{"compound": "amorphous SiO₂ surface bearing 4.1 OH groups per nm²", "system": "reaction O-H* + HfCl4 → O-HfCl3* + HCl at a full inhibitor layer of dichlorodimethylsilane (bound by SiMe2Cl2 + H* → SiC2H6Cl* + HCl; 2.8 per nm²), 1.45 nm² cell", "method": "r2SCAN+rVV10", "remark": "not checked against measurements; one patch of a glass that a learned potential made; the slab has a lower form", "energy of the transition state with respect to the separated reactants [eV]": 0.22, "energy barrier with respect to the adsorbed state [eV]": 0.69, "transition-state energy difference between the inhibited and uninhibited surfaces (inhibited − uninhibited, each at its best site) [eV]": 0.95, "E(adsorbed products) − E(separated reactants) [eV]": -0.15, "reaction energy from the separated reactants to the separated products [eV]": 0.33}